First-principles data

a mean-field microkinetic model on optB88-vdW//rev-vdW-DF2 (worse than guessing on published processes) gives thermal ALD of Mo3Si on Si-terminated Mo3Si(110) using Mo(CO)6, SiHCl3 and H2 in sequence (doses: 10 Pa for 2 s then 100 Pa for 10 s then 100 Pa for 10 s, with 5 s purges) (remark: this model missed its lab check; growth from the precursor alone may be false; the model has no sink for the precursor's carbon, so any that stays limits growth; no growth of Mo3Si; that may be false, as this functional puts deposition too far uphill) a net Mo GPC at 200 °C of 0.0052 atoms/nm², a net Si GPC at 200 °C of 0.010 atoms/nm², a net Mo GPC at 300 °C of 0.018 atoms/nm², a net Si GPC at 300 °C of 0.034 atoms/nm², a net Mo GPC at 400 °C of 0.044 atoms/nm² and a net Si GPC at 400 °C of 0.065 atoms/nm².
LDA predicts that zincblende Al0.67Sc0.33N containing substitutional Ca (2.08 at.%, cation basis) and O (2.08 at.%, anion basis) (no applied stress, one SQS realization with cell contents Al31Sc16CaN47O) (remark: the same calculation in HSE06 missed its lab check) has a calculated bandgap (counting any defect levels) of 2.44 eV.
HSE06 on r2SCAN+rVV10 geometries predicts that the polar Pca2₁ phase of Hf0.5Zr0.5O2 with 6.25 cat.% Sc and compensating vacancies on 1.56% of O sites ((001) thin film, in-plane biaxial strain 0%, one Hf15Zr15Sc2O63 quasirandom supercell, homogeneous ferroelectric switching with the path passing through the tetragonal polymorph) has a calculated bandgap (at the transition state) of 5.50 eV.
HISS gives a substitutional Ir impurity at the In site in ZB InP (spin-polarized, total moment 0 μB at charge state +2 and 1 μB at charge state +1) (remark: such values missed their lab check) an energy released on relaxing charge state +2 from the equilibrium geometry of charge state +1 to its own of 0.21 eV, a Huang–Rhys factor on the q = +2 potential energy surface, starting from the q = +1 structure of 12, an effective vibrational energy ħΩ of the charge +2 state along the +2/+1 configuration coordinate of 16 meV, an energy released on relaxing charge state +1 from the equilibrium geometry of charge state +2 to its own of 0.22 eV, a Huang–Rhys factor on the q = +1 potential energy surface, starting from the q = +2 structure of 12 and an effective vibrational energy ħΩ of the charge +1 state along the +2/+1 configuration coordinate of 17 meV.